With r²SCAN, we obtain for beta-NaFeO2-type CdGeN₂ a volume of 13.2 Å³ per atom.
Calculations on Bi7 K3 Na3 Te14 (Pm, #6) with r²SCAN+rVV10 yield a volume of 34.6 Å³ per atom.
With r²SCAN+rVV10, we obtain for As1 Pd1 Sb1 (P2₁3, #198) a volume of 20.4 Å³ per atom.
With HSE06, we obtain for Hg1 O7 Zn6 (R3, #146) a volume of 12.6 Å³ per atom.